ωB97M-V/C-PCM//B3LYP-D4 gives the Ge(SiH3)2(OH)-SiH3 + H2O2 reaction in water (Ge–Si bond oxidation, cluster model of SiGe) (with 3 more explicit water molecules and 1 mol dm⁻³ etchant, oxidation in more than one step, not the most favourable route found) (remark: this method missed its lab check; rough, as a constrained structure stands in for a saddle; ωB97M-V's barriers for Ge and SiGe are far above those from measured etch rates) a Gibbs energy barrier at 25 °C (largest rise from the reactants or any minimum reached first) of 82.4 kJ/mol.

ωB97M-V/C-PCM//B3LYP-D4 predicts that the aqueous cleavage of the Si-O bond of Si(CH3)2F-OSiH3 (a cluster model of a low-k organosilicate) by water (3 further explicit waters, in pure water, associative path) (remark: this method missed its lab check) has a Gibbs energy barrier at 25 °C (largest rise from the reactants or any minimum reached first) of 104.4 kJ/mol and a log10 of the Eyring rate per bond in s⁻¹ (25 °C, in pure water) of -5.5.

r²SCAN+rVV10 gives the Sb_2 cluster on a 1T-PtSe2 monolayer (minimum-energy surface-parallel geometry) a shortest Sb-Sb distance within the cluster of 2.61 Å, a shortest distance to a surface Se atom of 2.69 Å, a net Bader charge on the cluster of 0.34 e, a net Hirshfeld spin moment on the cluster of 0.0 μB and an adhesion energy against the free cluster frozen in this shape (positive if bound) of 0.64 eV.

RPBE on rescaled rev-vdW-DF2 geometries predicts that H in place of one Ti atom 0.8 Å below the Si/Ti-terminated TiSi(210) surface (axes b < c < a, H sits at the side of the vacancy, whose formation is included) (remark: the same calculation in rev-vdW-DF2 missed its lab check on pure metals) has a substitution energy (H taken from gaseous ½ H2, Ti returned to solid Ti) of 2.71 eV and a segregation energy (from the like site 5.1 Å deep, negative if this site is favored) of -0.56 eV.

r²SCAN+rVV10//rev-vdW-DF2 predicts that H loss from adsorbed AlH(CH3)2 to give Al(CH3)2* and H* on the Al/Ir termination of IrAl(110) after preadsorption of 9.8 F atoms nm⁻² (supercell area of 1.02 nm²) (remark: this method puts whole depositions too far uphill; the surface itself rearranges; the layer rearranges into a higher form than its reference, and a lower one may exist; an adsorbed state may be short-lived; it may split as it lands; the layer has a lower arrangement that the search missed; the search may have missed a lower arrangement of the layer; may include a further rebuilding of the surface) has a reaction energy (each species adsorbed separately) of 0.13 eV.

optB88-vdW//rev-vdW-DF2 predicts that the reaction Ru(acac)3* + H* → Ru(acac)2* + Hacac* on Al-terminated RuAl(100) precovered with 11.2 H per nm² (1.61 nm² cell, Hacac: acetylacetone (enol), acac: acetylacetonate) (remark: the same calculation in rev-vdW-DF2 missed its lab check on clean surfaces' barriers; the barrier may be far too high, as the path may not begin at the reactant's lowest pose; a lower path, on which other bonds change too, may exist; the clean surface's value is doubtful; only an estimate, as no saddle converged; the clean surface's cell may differ in width; it binds differently on the clean surface) has an energy of the transition state less that on the clean surface, both relative to the gas of 0.75 eV.

unimolecular rate theory on ωB97M(2)//PBE0-D3(BJ) predicts that gaseous Al(CH3)Br2 (10 Pa diluted in 100 Pa N2) (remark: the same calculation in ωB97M-V missed its lab check on main-group rates) has a log10 of an upper bound on the total one-step unimolecular decomposition rate in s⁻¹ (100 °C) of -30.9 and a log10 of an upper bound on the total one-step unimolecular decomposition rate in s⁻¹ (200 °C) of -20.7.

r²SCAN+rVV10 gives the reaction O-H* + TiI4 → O-TiI3* + HI (first ligand exchange) on hydroxylated α-phase Al2O3(0001) at 15.3 bridging OH per nm² (cell area 1.37 nm²) a zero-point correction to the activation barrier (from the adsorbed state) of -0.04 eV, a zero-point correction to the transition-state energy (relative to the separated reactants) of -0.03 eV, a zero-point correction to the adsorption energy before reaction of 0.01 eV and a zero-point correction to the reaction energy (from the separated reactants to the separated products) of -0.18 eV.

DFT (r2SCAN) predicts that an O atom (bonded to 4 In; 2.63 Å from the defect) at an O vacancy holding two H (charge 0; as two H on metals; the missing O was bonded to 3 In and 1 Zn; nearest metals Zn at 1.9 Å, In at 2.1 Å, In at 2.2 Å, In at 2.8 Å and In at 3.0 Å) in amorphous In-Zn mixed oxide with a molar In-to-Zn ratio of 1:1 (remark: not checked against measurements; a learned potential made the glass; with the core hole its sign may differ) has an initial-state O 1s binding-energy shift (relative to its element's mean in the defect-free film) of 0.10 eV and an initial-state O 1s binding-energy shift (relative to the same atom without the defect) of -0.15 eV.

DFT-PBEsol predicts that the band of the bend of OH bonded to Si (the higher in wavenumber of 2 such; one mode per cell) at the reacting site before the step O-H* + O-Ru(EtCp)* → (O)2Ru* + EtCpH (earlier: Ru(EtCp)(dmpd) binds at O-H and loses dmpd as Hdmpd; dmpd = 2,4-dimethylpentadienyl) on a-SiO2 terminated by OH at an areal density of 4.1 nm⁻² (1.5 nm² surface cell) (remark: such values missed their lab check in r2SCAN+rVV10; one small patch, and a learned potential made the glass) has a harmonic wavenumber of 1164 cm-1.

r²SCAN on r²SCAN+rVV10 geometries predicts that a C atom (in C4H12NSi; bonded to 3 H and C; one of 2 alike) of the adsorbed product of the step SiH2(NEt2)2 → SiH2(NEt2)* + NEt2* on clean (-111) face of HfO2 in the monoclinic phase (adsorbed at a surface density of 0.76 × 10¹⁴ per cm²) (remark: the product may have lower forms) has a Bader charge of C (ground state) of 0.01 e, a Bader charge of C (with the core hole, counting its charge) of -1.11 e, an adsorbate's gain of Bader electrons with the core hole (which overstates the charge transfer) of 0.13 and a range of the initial-state C 1s shifts over the like atoms (highest less lowest) of 0.07 eV.

HSE06 ΔSCF predicts that a Ga atom (bonded to 3 N at 1.97 to 2.10 Å and 1 Ga at 2.67 Å; 1.8 Å from the defect's centre; 3.9 Å into the GaN from the interface at the N face (000-1) of GaN) at an N vacancy (charge -1; 3.6 Å into the GaN from the interface at the N face (000-1) of GaN) in a stack of pseudomorphic Al0.25Ga0.75N/GaN(0001) (remark: atoms' shifts narrowly missed their lab check; one small model of the interface; the alloy is an ordered stand-in) has a core-level Ga 2p binding-energy shift (relative to the same atom without the defect) of -0.84 eV.

hybrid DFT (HSE06) gives Mn on Al's site in Al7BN8 (space group Cm) (an ordered alloy, on the 4b site with 4 N neighbours at a mean 1.90 Å) (remark: this method missed its lab check on levels) an emission width at 300 K (electron capture at charge 0) of 0.68 eV.

DFT (r2SCAN) gives Al-substituted cubic ZnS (F-43m) ([Al] = 8.0×10²⁰ cm⁻³, 3.12% of Zn sites) (periodically doped with neutral impurities, r2SCAN cell parameters from before doping, excluding SOC) (remark: not checked against measurements) a Fermi level above the conduction band edge (undoped host with as many electrons in rigid bands) of 1.010 eV and a density of states at the Fermi level (undoped host with as many electrons in rigid bands) of 2.2e+21 per eV per cm³.

G0W0@ωB97X-D3(BJ)//ωB97X-D3(BJ) gives gaseous MeCp (name: methylcyclopentadienyl radical) (remark: not checked against measurements) a binding energy of occupied level 13 (counted from the highest, with levels of like energy grouped) of 17.5 eV, a binding energy of occupied level 14 (counted from the highest, with levels of like energy grouped) of 18.0 eV, a binding energy of occupied level 15 (counted from the highest, with levels of like energy grouped) of 20.9 eV, a binding energy of occupied level 16 (counted from the highest, with levels of like energy grouped) of 21.3 eV, a binding energy of occupied level 17 (counted from the highest, with levels of like energy grouped) of 22.5 eV and a binding energy of occupied level 18 (counted from the highest, with levels of like energy grouped) of 24.0 eV.

DFT (r2SCAN) gives a Ga atom (bonded to 5 O at 1.83 to 2.22 Å) in a-In–Ga–Zn–O with cation ratio In:Ga:Zn = 1:2:1 (pristine structure from quench run 8) (remark: such values missed their lab check; a learned potential made the glass) a quadrupole coupling C_Q of ⁷¹Ga of -20.5 MHz and a field-gradient asymmetry η of 0.82.